DFT results

Co3FeSe4S4 in C2/m by PET-OMat-S (machine-learned potential) (remark: doubtful: it includes the strain energy of another functional's geometry) => ΔH_f -0.29 eV per atom
ReHgF₆ in R3̄ by GGA-PBEsol => DOS within ~0.2 eV of E_F 0.843 states/eV per atom, spin polarization near E_F 99.96 %, highest spin moment of any atom 0.842 μ_B